trimethylsilyl-passivated SiO₂ (101) surface (α-cristobalite model) with 2.4 ≡Si-O-SiMe3 and 2.4 OH per nm², etch step (*O)Si(CH3)3 + H2O(g) → *OH + Si(CH3)3(OH)(g) (H2O breaking the last Si-O back bond), surface unit cell of 1.63 nm² by r2SCAN+rVV10 -> bond length of the newly formed O–H bond in the product state 0.97 Å